When a (010)-oriented surface of PN₂H (phospham) (P2₁2₁2₁, No. 19) (terminated by N over H, from the bulk band edges) is calculated with DFT-HSE06, the electron affinity is 1.8 eV.

When Fe3O2(BO3) (P2/m) is calculated with r²SCAN+U, the hull distance is 0.0 meV atom⁻¹ and the D_calc is 4.75 g cm⁻³. Experiment gives Fe3O2(BO3) (paigeite, Pbam) a density of 4.7 g/cm³.